First-principles data

Formula	Symmetry	System	Functional	Result
intermetallic Ni5Rh6Ir	Cmmm	193Ir nuclear gamma resonance (NGR) spectrum	DFT (r2SCAN)	isomer shift (IS) at the Ir site relative to Ir metal 0.84 mm/s
PbIrBr6	C2/m	193Ir Mössbauer spectrum	r2SCAN+rVV10	isomer shift (IS) at the Ir site relative to Ir metal -1.41 mm/s
intermetallic Y5Rh4Ir	P4/mmm	193Ir nuclear gamma resonance (NGR) spectrum	DFT (r2SCAN)	isomer shift (IS) at the Ir site relative to Ir metal 1.50 mm/s
Rb2NaIrO6 (rubidium sodium iridium oxide)	Fm-3m	193Ir nuclear gamma resonance (NGR) spectrum	DFT (r2SCAN)	isomer shift (IS) at the Ir site relative to Ir metal 3.29 mm/s; Mössbauer quadrupole splitting of iridium 0.00 mm/s
intermetallic CaIrPdGa2	P4/nmm	193Ir nuclear gamma resonance (NGR) spectrum	DFT (r2SCAN)	isomer shift (IS) at the Ir site relative to Ir metal 1.14 mm/s
intermetallic Ba6IrCu2	Pnnm	193Ir nuclear gamma resonance (NGR) spectrum	DFT (r2SCAN)	isomer shift (IS) at the Ir site relative to Ir metal 3.19 mm/s
IrAuB (iridium gold boride)	Fddd	193Ir nuclear gamma resonance (NGR) spectrum	DFT (r2SCAN)	isomer shift (IS) at the Ir site relative to Ir metal -0.22 mm/s
ScIr4CuGa2	P4/mmm	193Ir Mössbauer spectrum	DFT (r2SCAN)	isomer shift (IS) at the Ir site relative to Ir metal -0.81 mm/s
intermetallic Cr2RhIr	Cmmm	193Ir nuclear gamma resonance (NGR) spectrum	DFT (r2SCAN)	isomer shift (IS) at the Ir site relative to Ir metal 1.25 mm/s
intermetallic Rh2IrGa4	Cmmm	193Ir nuclear gamma resonance (NGR) spectrum	DFT (r2SCAN)	isomer shift (IS) at the Ir site relative to Ir metal -0.60 mm/s
MgIrGe (magnesium iridium germanide)	P-62m	193Ir nuclear gamma resonance (NGR) spectrum	DFT (r2SCAN)	isomer shift (IS) at the Ir site relative to Ir metal -0.14 mm/s
intermetallic BaMgIrAl2	P4/mmm	193Ir nuclear gamma resonance (NGR) spectrum	DFT (r2SCAN)	isomer shift (IS) at the Ir site relative to Ir metal 0.72 mm/s
SrRhIrSn2	P4/nmm	193Ir Mössbauer spectrum	DFT (r2SCAN)	isomer shift (IS) at the Ir site relative to Ir metal 0.37 mm/s
Rh14IrZn	Amm2	193Ir Mössbauer spectrum	DFT (r2SCAN)	isomer shift (IS) at the Ir site relative to Ir metal 0.57 mm/s
TmIrGe	Pnma	193Ir Mössbauer spectrum	DFT (r2SCAN)	isomer shift (IS) at the Ir site relative to Ir metal 0.01 mm/s
SrY3Ir	P21/m	193Ir Mössbauer spectrum	DFT (r2SCAN)	isomer shift (IS) at the Ir site relative to Ir metal 2.67 mm/s
intermetallic Y2RuIrGa	Imm2	193Ir nuclear gamma resonance (NGR) spectrum	DFT (r2SCAN)	isomer shift (IS) at the Ir site relative to Ir metal 1.55 mm/s
intermetallic Ba3Ir	Cmmm	193Ir nuclear gamma resonance (NGR) spectrum	r2SCAN+rVV10	isomer shift (IS) at the Ir site relative to Ir metal 3.13 mm/s
Ti4WIr	P-3m1	193Ir Mössbauer spectrum	DFT (r2SCAN)	isomer shift (IS) at the Ir site relative to Ir metal 1.75 mm/s
intermetallic TiNiRuIr	Pmmm	193Ir nuclear gamma resonance (NGR) spectrum	DFT (r2SCAN)	isomer shift (IS) at the Ir site relative to Ir metal 1.43 mm/s
intermetallic Sr2Mg6IrPt	Fm-3m	193Ir nuclear gamma resonance (NGR) spectrum	DFT (r2SCAN)	isomer shift (IS) at the Ir site relative to Ir metal 0.91 mm/s; Mössbauer quadrupole splitting of iridium 0.00 mm/s
W2Ir2PtB5	Imm2	193Ir Mössbauer spectrum	DFT (r2SCAN)	isomer shift (IS) at the Ir site relative to Ir metal -0.17 mm/s
AgIr2F11 (silver iridium fluoride)	I4/mcm	193Ir nuclear gamma resonance (NGR) spectrum	DFT (r2SCAN)	isomer shift (IS) at the Ir site relative to Ir metal -0.65 mm/s
La2IrPdAs2O2	P-4m2	193Ir Mössbauer spectrum	DFT (r2SCAN)	isomer shift (IS) at the Ir site relative to Ir metal -0.57 mm/s